Computed values

Task: estimate the HSE06-D3(BJ)//r2SCAN+rVV10 result for the reaction O-H* + HfCl4 → O-HfCl3* + HCl at a full inhibitor layer of dichlorodimethylsilane (bound by SiMe2Cl2 + H* → SiC2H6Cl* + HCl; 2.8 per nm²), less one molecule per cell, on amorphous SiO₂ surface with an OH density of 4.1 nm⁻² (1.45 nm² cell) (remark: not checked against measurements; one patch of a glass that a learned potential made; the slab has a lower form).
Answer: TS energy relative to separated reactants -0.26 eV, activation barrier relative to the adsorbed state 0.77 eV, ETS(inhibited) − ETS(uninhibited), each at its best site 0.48 eV, ΔE_rxn (separated reactants → adsorbed products) -0.43 eV and net reaction energy with reactants and products at infinite separation -0.34 eV